Calculated properties

DFT-PBEsol gives W 2-atom cluster on dimerized Si(100)-(2×1) carrying a single H on every dimer atom (energetically lowest form found, including reactive binding to the surface) (remark: the same calculation in r2SCAN+rVV10 missed its lab check; an atom lies within the surface; includes the cost of raising sunken adatoms to the surface; it reacts with the surface, and a lower structure may well be missing) a −E_form per atom of the adsorbed cluster, relative to isolated adatoms (positive = stable) of 0.26 eV.